First-principles data

Task: estimate the PBEsol on HSE06 geometries result for Ca replacing Ga (Ca_Ga) in α-GaN (charge +1, spin 1, about Cs symmetry, nucleus: Ga with 4 N at 1.91 to 1.98 Å, 1.98 Å from the atom with the most spin, mean of 2 alike).
Answer: ⁶⁹Ga quadrupolar coupling constant CQ 15.0 MHz and local spin population from Voronoi analysis 0.000 electrons